DFT results

harmonic transition-state theory on optB88-vdW//rev-vdW-DF2 run on O₂* → 2 O* on C₂H₅-precovered Ru(0001) (5.9 C₂H₅/nm²), cell cross-section 1.02 nm^2 (remark: the same calculation in rev-vdW-DF2 missed its lab check on clean surfaces' barriers; no saddle was found on the path) finished: log10 of the reverse rate constant in s⁻¹ at 300 °C, per site at unit coverages = -19.7
harmonic transition-state theory on r2SCAN+rVV10//rev-vdW-DF2 run on the reaction Si2H6* + F* → SiH3SiH2* + HF* on Mo(110) precovered with 10.7 F per nm², 1.12 nm² cell (remark: the same calculation in rev-vdW-DF2 missed its lab check on clean surfaces' barriers; an adsorbed state may be short-lived; the layer rearranges into a higher form than its reference, and a lower one may exist; the layer has a lower arrangement that the search missed) finished: log10 of the reverse rate constant in s⁻¹ at 300 °C, per site at unit coverages = -2.3
harmonic transition-state theory on rev-vdW-DF2 run on reaction Cu(CH₃C(CH₂)CH₃)* → Cu* + CH₃C(CH₂)CH₃* on Al-terminated θ-CuAl₂(001) (remark: this method missed its lab check on barriers; the surface itself rearranges; the saddle has no imaginary mode on a rigid slab; the saddle is mainly another motion than the bond's breaking) finished: log10 of the reverse rate constant in s⁻¹ at 300 °C, per site at unit coverages = 6.1
harmonic transition-state theory on r2SCAN+rVV10//rev-vdW-DF2 run on surface reaction RhF₆(ads) + AlCl₂(ads) → RhF₅(ads) + AlCl₂F(ads) on Al/Rh-terminated RhAl(110) (remark: the same calculation in rev-vdW-DF2 missed its lab check on barriers; only an estimate, as no saddle converged) finished: log10 of the reverse rate constant in s⁻¹ at 300 °C, per site at unit coverages = -24.3
harmonic transition-state theory on RPBE//rev-vdW-DF2 run on SiBrI₃(a) → SiI₃(a) + Br(a) on the Si-terminated (112) face of the tetragonal polymorph of WSi₂ (remark: the barrier may be far too high, as the path may not begin at the reactant's lowest pose; the saddle is mainly another motion than the bond's breaking; further bonds break past the saddle) finished: log10 of the reverse rate constant in s⁻¹ at 300 °C, per site at unit coverages = 0.4, log10 of the reaction probability per gas-surface collision at 300 °C = -5.3
harmonic transition-state theory on RPBE//rev-vdW-DF2 run on the reaction HF* → F* + H* on N-terminated ε-TaN(10-11) (remark: no saddle, as the path falls straight to the products; a reactant or product has no intact minimum) finished: log10 of the reverse rate constant in s⁻¹ at 300 °C, per site at unit coverages = -9.8
harmonic transition-state theory on rev-vdW-DF2 run on reaction Al(CH₃)₂Cl* + TaCl₅* → Al(CH₃)₂Cl₂* + TaCl₄* on the Al-terminated Al₃Ta(110) surface (remark: this method missed its lab check on barriers; the program warned about an electronic state; further bonds break past the saddle) finished: log10 of the reverse rate constant in s⁻¹ at 300 °C, per site at unit coverages = 1.1
harmonic transition-state theory on RPBE//rev-vdW-DF2 run on O loss from HCHO* to give CH₂* and O* on Si-terminated C49-TiSi₂(021) (a axis shortest, b axis longest) finished: log10 of the reverse rate constant in s⁻¹ at 300 °C, per site at unit coverages = -2.9, log10 of the reaction probability per gas-surface collision at 300 °C = -0.6
harmonic transition-state theory on rev-vdW-DF2 run on conversion of an adsorbed C6 ring into an adsorbed C6 chain on the Si termination of CoSi₂(111), chain-C6: a chain of bare carbon atoms, ring-C6: a ring of bare carbon atoms (remark: this method missed its lab check on barriers; the surface itself rearranges) finished: log10 of the reverse rate constant in s⁻¹ at 300 °C = -5.3
harmonic transition-state theory on RPBE//rev-vdW-DF2 run on SiCl₄(ads) → SiCl₃(ads) + Cl(ads) on Si-terminated PtSi(011) (axes b < a < c) finished: log10 of the reverse rate constant in s⁻¹ at 300 °C, per site at unit coverages = -6.2, log10 of the reaction probability per gas-surface collision at 300 °C = -12.7
harmonic transition-state theory on RPBE//rev-vdW-DF2 run on reaction SiCl2SiCl3* → SiCl3* + SiCl2* on Si-terminated tetragonal MoSi2(112) precovered with 3.2 CH per nm², cell cross-section 1.24 nm^2 (remark: the surface itself rearranges; the barrier may be too high, as the path starts above the reactants' lowest state) finished: log10 of the reverse rate constant in s⁻¹ at 300 °C, per site at unit coverages = -5.9
harmonic transition-state theory on optB88-vdW//rev-vdW-DF2 run on transfer of one chlorine atom from adsorbed Mo(NH)Cl₄ to the Mo/N-terminated β-Mo₂N(001) surface to leave adsorbed Mo(NH)Cl₃ (remark: the same calculation in rev-vdW-DF2 missed its lab check on barriers; the program warned about an electronic state) finished: log10 of the reverse rate constant in s⁻¹ at 300 °C, per site at unit coverages = 4.4
harmonic transition-state theory on optB88-vdW//rev-vdW-DF2 run on SiCl₃N(C(CH₃)(NCH₃))(CH₃)* → SiCl₂N(C(CH₃)(NCH₃))(CH₃)* + Cl* on the Ni/Si-terminated NiSi(111) surface (remark: the same calculation in rev-vdW-DF2 missed its lab check on barriers) finished: log10 of the reverse rate constant in s⁻¹ at 300 °C, per site at unit coverages = -8.7, log10 of the reaction probability per gas-surface collision at 300 °C = -2.6
harmonic transition-state theory on r2SCAN+rVV10//rev-vdW-DF2 run on NH₃(a) + Cl(a) → NH₂(a) + HCl(a) on NiSi₂(111) (Si-terminated) (remark: the same calculation in rev-vdW-DF2 missed its lab check on barriers) finished: log10 of the reverse rate constant in s⁻¹ at 300 °C, per site at unit coverages = 13.1
harmonic transition-state theory on r2SCAN+rVV10//rev-vdW-DF2 run on the reaction CoCp2* + H* → Co(Cp)* + CpH* on Al/Co-terminated CoAl(110) (remark: the same calculation in rev-vdW-DF2 missed its lab check on barriers; the energy of spin polarization is rev-vdW-DF2's; may be too high, as its change with spin is borrowed; the path may rise further; a lower path, on which other bonds change too, may exist; only an estimate, as no saddle converged; the slab's lower magnetic state isn't used) finished: log10 of the reverse rate constant in s⁻¹ at 300 °C, per site at unit coverages = -12.6
harmonic transition-state theory on RPBE//rev-vdW-DF2 run on the reaction CH2CHC* → CH2* + CHC* on Co/Si-terminated CoSi(100) precovered with 15.4 Si per nm², 1.17 nm² cell (remark: the surface itself rearranges; the barrier may be too high, as the path starts above the reactants' lowest state) finished: log10 of the reverse rate constant in s⁻¹ at 300 °C, per site at unit coverages = -9.7